When a surface Ir atom (bonded to 9 Ir, and to W of the adsorbate; 0.3 Å above the adsorbate-free surface's top heavy atom) beside the adsorbed product of the step WF6 → WF5* + F* on bare (111)-oriented iridium surface (coverage 0.98 per nm²) is calculated with r2SCAN on r2SCAN+rVV10 geometries (remark: the product may have lower forms), the Bader charge of Ir (ground state) is -0.38 e and the Bader charge of Ir (with the core hole, counting its charge) is -0.51 e.